Computed values

crystal	case	functional	remark	result
removal of one hydrogen atom from an isolated IrH(CO)2 molecule to leave Ir(CO)2	-	r2SCAN-D4//ωB97X-D3(BJ)	not checked against measurements; includes a large, rough spin-orbit shift	bond dissociation energy at 0 K 2.91 eV
reactant complex of the gas-phase abstraction Rh(cod)Cp + H → Rh(cyclo[CH2CH2CHCHCH2CHCHCH])Cp + H2	doublet; cod: 1,5-cyclooctadiene	ωB97X-D3(BJ)	-	entropy at 298 K and 1 bar relative to the separated reactants -67.6 J/(mol K); total Hirshfeld charge on the first reactant's atoms -0.02 e; net spin population on the first reactant's atoms 0.03